First-principles data

## Pd3Au3Cu2 (space group Immm, orthorhombic), (100) surface plane, 7.8 Å thick layer
r2SCAN+SOC results
vacuum work function: 5.1 eV

## LaRhSn2 (space group Cmcm, orthorhombic), (100) surface plane, 4.5 Å thick layer
r2SCAN meta-GGA results
vacuum work function: 3.4 eV

## ScZr2N3, (10-10) surface slab, thickness ≈ 11 Å, indexed as {211} in the underlying cubic cell, O substituted for the outermost N
r2SCAN meta-GGA results
vacuum work function: 3.7 eV

## Sc4CS3 (space group I4/mmm, tetragonal), (100) surface plane, 7.6 Å thick layer
HISS results
vacuum work function: 2.6 eV

## Nb2MoGa2 (space group P4/mbm, tetragonal), (100) surface plane, 13.5 Å thick layer
MVS results
vacuum work function: 4.3 eV

## Nb4InC2Bi (space group P-6m2, hexagonal), (11-20) surface plane, 8.1 Å thick layer
BEEF-vdW results
vacuum work function: 4.1 eV

## ScNiAlN (space group P4/nmm), (101) surface, 9.4 Å film
r2SCAN meta-GGA results
vacuum work function: 3.7 eV

## V5Si3 (space group I4/mcm), (101) surface, 8.4 Å film
HSE06 hybrid DFT results
vacuum work function: 4.3 eV

## Ca3AuIn3Ge2 (space group P-62m, hexagonal), (10-10) surface plane, 6.3 Å thick layer
r2SCAN meta-GGA results
vacuum work function: 3.5 eV

## Sr3MnN3 (space group P6_3/m, hexagonal), (0001) surface plane, 13.0 Å thick layer
r2SCAN meta-GGA results
remark: doubtful
vacuum work function: 2.6 eV

## La5NS4 (space group R-3m, rhombohedral), (010) surface plane, 7.9 Å thick layer
DFT (PBEsol) results
vacuum work function: 2.2 eV

## Cu2Al5, (101) film, about 8 Å thick, with Co for the outermost Cu
HSE06 hybrid DFT results
remark: doubtful: the result may owe much to the strain of another method's geometry
vacuum work function: 4.1 eV

## La3RhPt2Sn3 (space group P-62m, hexagonal), (10-10) surface plane, 19.7 Å thick layer
r2SCAN+SOC results
vacuum work function: 2.7 eV

## Mg2ZrRh (space group I4/mmm, tetragonal), (100) surface plane, 10.7 Å thick layer
r2SCAN+SOC results
vacuum work function: 3.7 eV

## RhCo2Al4 (space group R-3m, rhombohedral), (10-11) surface plane, 10.4 Å thick layer
vdW-DF results
vacuum work function: 3.9 eV

## TaV5C4 (space group C2/m, monoclinic), (100) surface plane, 6.1 Å thick layer
DFT (PBEsol) results
vacuum work function: 4.3 eV

## Fe5Pd7 (space group C2/m, monoclinic), (100) surface plane, 6.6 Å thick layer
r2SCAN meta-GGA results
vacuum work function: 4.4 eV

## NbRhAl2, (110) surface slab, ~8 Å thick, indexed on the ordered crystal's axes, outermost Al replaced by Ru
HISS results
vacuum work function: 4.7 eV

## chromium diphosphide (space group C2/m, monoclinic), (100) surface plane, 7.1 Å thick layer
r2SCAN meta-GGA results
vacuum work function: 4.7 eV

## Y2Cu2Ga (space group C2/c, monoclinic), (010) surface plane, 8.1 Å thick layer
HSE06 hybrid DFT results
vacuum work function: 3.4 eV

## HfZrAg (space group I4mm), (100) surface, 8.0 Å film
HSE06 hybrid DFT results
vacuum work function: 3.3 eV

## L12 Pt3In (space group Pm-3m), (111) surface, 4.6 Å film
r2SCAN+D3(BJ)+SOC results
vacuum work function: 4.9 eV

## Be2Re, (10-10) surface slab, ~11 Å thick, outermost Be replaced by Zn
r2SCAN meta-GGA results
vacuum work function: 4.6 eV

## Zr2MoGe6 (space group C222, orthorhombic), (001) surface plane, 13.7 Å thick layer
DFT (PBEsol) results
vacuum work function: 3.6 eV